Compound; Space group; Case; Functional; Result
rhombohedral Hf2In2N; No. 166; at p = 8 GPa; r2SCAN; "lattice parameter along the a axis 3.181 angstrom; cell length c 30.10 angstrom; calculated density 11.35 g/cc; average nearest-neighbor distance 2.436 angstrom; d_min(N–first shell) 2.220 angstrom; maximum distance from N to its first-shell neighbors 2.220 angstrom"
monoclinic In4Al2NSb5; No. 6; -; r2SCAN; "lattice parameter along the a axis 7.557 angstrom; lattice parameter b 4.358 angstrom; cell length c 10.68 angstrom; calculated density 5.365 g/cc; average nearest-neighbor distance 2.539 angstrom; lattice parameter β (conventional cell) 90.37 deg"